When gaseous W(C2Me2)(CO)5 (name: (2-butyne)pentacarbonyltungsten) is calculated with G0W0@ωB97X-D3(BJ)//ωB97X-D3(BJ) (remark: not checked against measurements), the binding energy of occupied level 13, counted from the highest, with levels of like energy grouped is 16.5 eV, the binding energy of occupied level 14, counted from the highest, with levels of like energy grouped is 16.6 eV, the binding energy of occupied level 15, counted from the highest, with levels of like energy grouped is 18.2 eV, the binding energy of occupied level 16, counted from the highest, with levels of like energy grouped is 18.6 eV, the binding energy of occupied level 17, counted from the highest, with levels of like energy grouped is 19.1 eV and the binding energy of occupied level 18, counted from the highest, with levels of like energy grouped is 22.2 eV. We ran G0W0@ωB97X-D3(BJ)//ωB97X-D3(BJ) on gaseous WF2Cl3 (name: trichlorodifluorotungsten) (remark: not checked against measurements) and found that its binding energy of occupied level 13, counted from the highest, with levels of like energy grouped is 16.7 eV, its binding energy of occupied level 14, counted from the highest, with levels of like energy grouped is 17.3 eV, its binding energy of occupied level 15, counted from the highest, with levels of like energy grouped is 17.7 eV, its binding energy of occupied level 16, counted from the highest, with levels of like energy grouped is 18.5 eV, its binding energy of occupied level 17, counted from the highest, with levels of like energy grouped is 24.8 eV and its binding energy of occupied level 18, counted from the highest, with levels of like energy grouped is 25.3 eV. We ran G0W0@ωB97X-D3(BJ)//ωB97X-D3(BJ) on gaseous Re(OH)4 (name: tetrahydroxorhenium) (remark: not checked against measurements) and found that its binding energy of occupied level 13, counted from the highest, with levels of like energy grouped is 17.7 eV, its binding energy of occupied level 14, counted from the highest, with levels of like energy grouped is 18.6 eV, its binding energy of occupied level 15, counted from the highest, with levels of like energy grouped is 30.7 eV and its binding energy of occupied level 16, counted from the highest, with levels of like energy grouped is 31.3 eV. We ran G0W0@ωB97X-D3(BJ)//ωB97X-D3(BJ) on gaseous SiCl(NMe2)3 (name: chlorotris(dimethylamino)silane) and found that its binding energy of occupied level 13, counted from the highest, with levels of like energy grouped is 17.4 eV. We ran G0W0@ωB97X-D3(BJ)//ωB97X-D3(BJ) on gaseous Ru(allyl)(cod) (name: (allyl)(1,5-cyclooctadiene)ruthenium) (remark: not checked against measurements) and found that its binding energy of occupied level 13, counted from the highest, with levels of like energy grouped is 12.4 eV, its binding energy of occupied level 14, counted from the highest, with levels of like energy grouped is 12.8 eV, its binding energy of occupied level 15, counted from the highest, with levels of like energy grouped is 13.0 eV, its binding energy of occupied level 16, counted from the highest, with levels of like energy grouped is 13.7 eV, its binding energy of occupied level 17, counted from the highest, with levels of like energy grouped is 14.2 eV and its binding energy of occupied level 18, counted from the highest, with levels of like energy grouped is 14.6 eV. When gaseous Co(acac)(C2H4) (name: (acetylacetonato)(ethylene)cobalt) is calculated with G0W0@ωB97X-D3(BJ)//ωB97X-D3(BJ) (remark: not checked against measurements), the binding energy of occupied level 13, counted from the highest, with levels of like energy grouped is 10.6 eV, the binding energy of occupied level 14, counted from the highest, with levels of like energy grouped is 10.7 eV, the binding energy of occupied level 15, counted from the highest, with levels of like energy grouped is 11.3 eV, the binding energy of occupied level 16, counted from the highest, with levels of like energy grouped is 11.5 eV, the binding energy of occupied level 17, counted from the highest, with levels of like energy grouped is 12.3 eV and the binding energy of occupied level 18, counted from the highest, with levels of like energy grouped is 12.4 eV. When gaseous Ge(OH)(dmap) (name: (1-dimethylamino-2-propoxo)(hydroxo)germanium) is calculated with G0W0@ωB97X-D3(BJ)//ωB97X-D3(BJ), the binding energy of occupied level 13, counted from the highest, with levels of like energy grouped is 16.0 eV, the binding energy of occupied level 14, counted from the highest, with levels of like energy grouped is 16.7 eV, the binding energy of occupied level 15, counted from the highest, with levels of like energy grouped is 17.8 eV and the binding energy of occupied level 16, counted from the highest, with levels of like energy grouped is 19.1 eV. When gaseous CoCl2(NH3) (name: amminedichlorocobalt) is calculated with G0W0@ωB97X-D3(BJ)//ωB97X-D3(BJ) (remark: not checked against measurements), the binding energy of occupied level 13, counted from the highest, with levels of like energy grouped is 13.1 eV, the binding energy of occupied level 14, counted from the highest, with levels of like energy grouped is 14.2 eV, the binding energy of occupied level 15, counted from the highest, with levels of like energy grouped is 14.2 eV, the binding energy of occupied level 16, counted from the highest, with levels of like energy grouped is 14.6 eV, the binding energy of occupied level 17, counted from the highest, with levels of like energy grouped is 14.7 eV and the binding energy of occupied level 18, counted from the highest, with levels of like energy grouped is 15.5 eV.